First-principles data

* Y2MoO6 (I41/acd): HSE net magnetization 0.0 μB per atom
* SrAgH3 (Pm-3m): r²SCAN net magnetization 0.0 μB per atom